Formula, Symmetry, Method, Result
Ca2Cu3, Cmce, r²SCAN, principal EFG component V_zz at the Ca site -1.91 ×10²¹ V/m²; (V_xx − V_yy)/V_zz at the Ca site 0.84; magnitude of e²qQ/h at the Ca site 1.88 MHz; highest NQR transition frequency for Ca 0.373 MHz
AgCN₄H₄, "P-1, #2", r2SCAN+rVV10, principal EFG component V_zz at the Ag site -14.8 ×10²¹ V/m²; (V_xx − V_yy)/V_zz at the Ag site 0.59; principal EFG component V_zz at the C site 2.50 ×10²¹ V/m²; (V_xx − V_yy)/V_zz at the C site 0.37
RuLa₂, "Pnma, #62", r²SCAN, principal EFG component V_zz at the Ru site -18.8 ×10²¹ V/m²; (V_xx − V_yy)/V_zz at the Ru site 0.58; magnitude of e²qQ/h at the Ru site 209 MHz; highest NQR transition frequency for Ru 59.3 MHz
UAg₂Na₂Te₄, "C2/m, #12", r2SCAN+rVV10, principal EFG component V_zz at the Na site 0.48 ×10²¹ V/m²; (V_xx − V_yy)/V_zz at the Na site 0.24; magnitude of e²qQ/h at the Na site 1.22 MHz; highest NQR transition frequency for Na 0.613 MHz; principal EFG component V_zz at the Ag site 1.49 ×10²¹ V/m²; (V_xx − V_yy)/V_zz at the Ag site 0.80
Cu₂TaTiSi₄, "P4mm, #99", r²SCAN, principal EFG component V_zz at the Ti site -0.57 ×10²¹ V/m²; (V_xx − V_yy)/V_zz at the Ti site 0.00; magnitude of e²qQ/h at the Ti site 3.38 MHz; highest NQR transition frequency for Ti 0.725 MHz; principal EFG component V_zz at the Ta site -6.30 ×10²¹ V/m²; (V_xx − V_yy)/V_zz at the Ta site 0.00
SrAg2GeTe4, I222, r2SCAN+rVV10, principal EFG component V_zz at the Ge site 1.55 ×10²¹ V/m²; (V_xx − V_yy)/V_zz at the Ge site 0.49; magnitude of e²qQ/h at the Ge site 7.34 MHz; highest NQR transition frequency for Ge 1.20 MHz; principal EFG component V_zz at the Te site 44.9 ×10²¹ V/m²; (V_xx − V_yy)/V_zz at the Te site 0.67
ZnAg₃Pd₄, "I4/mmm, #139", r²SCAN, principal EFG component V_zz at the Pd site -1.98 ×10²¹ V/m²; (V_xx − V_yy)/V_zz at the Pd site 0.84; magnitude of e²qQ/h at the Pd site 31.6 MHz; highest NQR transition frequency for Pd 8.58 MHz; principal EFG component V_zz at the Zn site 0.29 ×10²¹ V/m²; (V_xx − V_yy)/V_zz at the Zn site 0.00
ThIn₂Hg₂I₆, "C2/m, #12", r2SCAN+rVV10, principal EFG component V_zz at the In site 4.17 ×10²¹ V/m²; (V_xx − V_yy)/V_zz at the In site 0.84; magnitude of e²qQ/h at the In site 77.8 MHz; highest NQR transition frequency for In 12.2 MHz; principal EFG component V_zz at the Th site -5.25 ×10²¹ V/m²; (V_xx − V_yy)/V_zz at the Th site 0.67
ZnScF5, C2/c, r²SCAN, principal EFG component V_zz at the Zn site -7.14 ×10²¹ V/m²; (V_xx − V_yy)/V_zz at the Zn site 0.06; magnitude of e²qQ/h at the Zn site 21.1 MHz; highest NQR transition frequency for Zn 6.31 MHz; principal EFG component V_zz at the Sc site 3.33 ×10²¹ V/m²; (V_xx − V_yy)/V_zz at the Sc site 0.60
ZrMg₁₂Sc₃, "P4/mmm, #123", r²SCAN, principal EFG component V_zz at the Zr site -7.72 ×10²¹ V/m²; (V_xx − V_yy)/V_zz at the Zr site 0.00; magnitude of e²qQ/h at the Zr site 32.8 MHz; highest NQR transition frequency for Zr 9.85 MHz
Ba2MgAu4Sb3, P-4m2, r2SCAN+rVV10, principal EFG component V_zz at the Ba site -3.76 ×10²¹ V/m²; (V_xx − V_yy)/V_zz at the Ba site 0.91; magnitude of e²qQ/h at the Ba site 21.5 MHz; highest NQR transition frequency for Ba 12.1 MHz; principal EFG component V_zz at the Mg site -0.58 ×10²¹ V/m²; (V_xx − V_yy)/V_zz at the Mg site 0.00
RaRe2O8, P-3m1, r2SCAN+rVV10, principal EFG component V_zz at the Ra site 17.1 ×10²¹ V/m²; (V_xx − V_yy)/V_zz at the Ra site 0.00; principal EFG component V_zz at the Re site 8.28 ×10²¹ V/m²; (V_xx − V_yy)/V_zz at the Re site 0.00; magnitude of e²qQ/h at the Re site 388 MHz; highest NQR transition frequency for Re 117 MHz